First-principles data

| Compound | Symmetry | System | Method | Remark | Result |
|---|---|---|---|---|---|
| hexagonal TiZn2 | P6_3/mmc | at the lattice parameters of TiMn2 | DFT-PBE | doubtful | magnetic moment 0.36 μB per atom |
| cubic Au2PtSn | Fm-3m | - | SevenNet-0 (machine-learned potential) | - | elastic constant C11 77.38 GPa; elastic constant C12 124.5 GPa; elastic constant C44 0.29 GPa |
| rhombohedral ZnMnSeTe | R-3m | ferromagnetically ordered | DFT-PBEsol | - | density of states within about 0.4 eV of the Fermi level 0.442 states/eV per atom; spin polarisation near the Fermi level -12.35 %; largest spin moment on one atom 4.449 μB |
| trigonal InGaAlSb3 | P3m1 | - | RPBE | - | volume 33.3 Å³ per atom |
| monoclinic CaLa2SnO6 | P2_1/c | - | MACE-MPA-0 (machine-learned potential) | without LO-TO splitting | highest zone-center phonon 588 cm⁻¹ |
| tetragonal ordered Hf0.75Ti0.25O2 | P-4m2 | 12 GPa | DFT-PBEsol | - | electron effective mass 1.21 electron masses |
| tetragonal Ti5SiN8 | I-4 | [100] axis strained uniaxially by +2% | HSEsol | - | calculated smallest direct gap 2.221 eV |
| orthorhombic TiF2Br2 | Cmmm | ε_biax = -0.8% in the (010) plane | optB88-vdW | - | calculated band gap 0.35 eV |